DFT results

a threefold-coordinated Si atom (Si_3≡Si•) near the interface of HfO<sub>2</sub>/SiO<sub>2</sub> on Si(001) (0.6 Å into the Si from interface 4, the lower (001) face of Si against SiO2, total charge 0, reaction: Si• + H2 → Si-H + H) was studied in r2SCAN+rVV10 (remark: one path at one site in one model; the released atom ends up bonded, not free; an end point may not be fully relaxed; the path dips below its end; the same calculation in HSE06 missed its lab check), where its energy of the final state with respect to the neutral dangling bond plus free H<sub>2</sub> equals 0.51 eV.
Within HSE06, a threefold-coordinated Si atom with one dangling bond and three N neighbours, near the interface between Si<sub>3</sub>N<sub>4</sub> and the polar faces of Al<sub>0.25</sub>Ga<sub>0.75</sub>N (1.0 Å into the amorphous Si3N4 from interface 2, the N face, (000-1), of Al0.25Ga0.75N against Si3N4, total charge 0, reaction: Si• + H2 → Si-H + H) (remark: one path at one site in one model; the products have a lower arrangement; not checked against measurements) is found to have an energy of the final state with respect to the neutral dangling bond plus free H<sub>2</sub> of 0.65 eV.
Within HISS, a threefold-coordinated Ge atom with one dangling bond and three Ge neighbours, near the interface between HfO<sub>2</sub> and Ge(001) (0.7 Å into the Ge from interface 2, the lower (001) face of Ge against HfO2, total charge 0, reaction: Ge• + H2 → Ge-H + H) (remark: one path at one site in one model; the released atom ends up bonded, not free; an end point may not be fully relaxed; may include a change elsewhere in the stack; not checked against measurements) is found to have an energy of the final state with respect to the neutral dangling bond plus free H<sub>2</sub> of 0.56 eV and an asymptotic reaction energy (separated reactants to separated products) of 1.32 eV.
Within LC-ωPBE, a near-interface Si dangling bond with three C back-bonds at Al<sub>2</sub>O<sub>3</sub>/4H-SiC(0001) (0.9 Å into the 4H-SiC from interface 1, the Si face, (0001), of 4H-SiC against Al2O3, total charge 0, reaction: Si• + H2 → Si-H + H) (remark: one path at one site in one model; the end was held apart, and is no minimum; the same calculation in HSE06 missed its lab check) is found to have an energy of the final state with respect to the neutral dangling bond plus free H<sub>2</sub> of 1.12 eV.
Within RPBE, a threefold-coordinated N with a dangling bond (bonded to three Ga) near Si<sub>3</sub>N<sub>4</sub>/GaN interfaces on polar GaN faces (0.9 Å into the GaN from interface 2, the N face, (000-1), of GaN against Si3N4, total charge 0, reaction: N• + H2 → N-H + H) (remark: one path at one site in one model; the released atom ends up bonded, not free; not checked against measurements) is found to have an energy of the final state with respect to the neutral dangling bond plus free H<sub>2</sub> of 0.15 eV and an asymptotic reaction energy (separated reactants to separated products) of 0.29 eV.
Within r2SCAN+rVV10, a threefold-coordinated In atom (two As neighbors, one O neighbor, one dangling bond) near the HfO<sub>2</sub>/In-terminated InAs(001) interface (0.3 Å into the InAs from interface 1, the upper cation-terminated (001) face of InAs against HfO2, total charge 0, reaction: In• + H2 → In-H + H) (remark: one path at one site in one model; the released atom ends up bonded, not free; an end point may not be fully relaxed; the path dips below its end; not checked against measurements) is found to have an energy of the final state with respect to the neutral dangling bond plus free H<sub>2</sub> of 1.20 eV.
a near-interface Si dangling bond backed by three O, SiO<sub>2</sub> on Si<sub>0.75</sub>Ge<sub>0.25</sub>(001) strained to Si (3.6 Å into the amorphous SiO2 from interface 2, total charge 0, reaction: Si• + H2 → Si-H + H) was studied in HISS (remark: one path at one site in one model; the products have a lower arrangement; the same calculation in HSE06 missed its lab check), where its energy of the final state with respect to the neutral dangling bond plus free H<sub>2</sub> equals 0.24 eV.
a Ge dangling bond (backed by three O) near the interface of nitrided GeO2 on Ge(001) (5.1 Å into the amorphous GeO2 from interface 1, total charge 0, reaction: Ge• + H2 → Ge-H + H) was studied in HSE06 (remark: one path at one site in one model; the end was held apart, and is no minimum; not checked against measurements), where its energy of the final state with respect to the neutral dangling bond plus free H<sub>2</sub> equals 1.07 eV.
Within HISS, a near-interface Si dangling bond with three C back-bonds at SiO<sub>2</sub>/4H-SiC(1-100) (0.3 Å into the 4H-SiC from interface 2, total charge 0, reaction: Si• + H2 → Si-H + H) (remark: one path at one site in one model; the end is hardly a minimum; the same calculation in HSE06 missed its lab check) is found to have an energy of the final state with respect to the neutral dangling bond plus free H<sub>2</sub> of 0.81 eV.
Within RPBE, a Si dangling bond (backed by three Si, a model of the Pb1 centre) near the interface of SiO<sub>2</sub> on a Si(001) substrate (0.6 Å into the Si from interface 2, total charge 0, reaction: Si• + H2 → Si-H + H) (remark: one path at one site in one model; the end is hardly a minimum; the products have a lower arrangement; the same calculation in HSE06 missed its lab check) is found to have an energy of the final state with respect to the neutral dangling bond plus free H<sub>2</sub> of 1.50 eV.
a •N≡Al3 center near the interface of Al<sub>2</sub>O<sub>3</sub> on Al<sub>0.25</sub>Ga<sub>0.75</sub>N(0001) (1.1 Å into the Al0.25Ga0.75N from interface 2, the N face, (000-1), of Al0.25Ga0.75N against Al2O3, total charge 0, reaction: N• + H2 → N-H + H) was studied in LC-ωPBE (remark: one path at one site in one model; the H2 is bound to the site; the released atom ends up bonded, not free; not checked against measurements), where its energy of the final state with respect to the neutral dangling bond plus free H<sub>2</sub> equals -0.17 eV and its asymptotic reaction energy (separated reactants to separated products) equals -0.39 eV.
Within LC-ωPBE, an N dangling bond (backed by three Ga) near the interface of SiO2 on GaN(1-100) (0.8 Å into the GaN from interface 1, total charge 0, reaction: N• + H2 → N-H + H) (remark: one path at one site in one model; the products have a lower arrangement; not checked against measurements) is found to have an energy of the final state with respect to the neutral dangling bond plus free H<sub>2</sub> of -0.29 eV.